DFT results

O_C in 3C-SiC in F-43m (net spin 0 μB at charge +2 and 1 μB at charge +1) was studied in r²SCAN (remark: such barriers missed their lab check, and real ones can be far lower), where its electron capture barrier E_b (classical, CCD, initial charge state q = +2) equals 0.06 eV and its Marcus barrier for conduction-band electron capture by the +2 charge state equals 0.06 eV.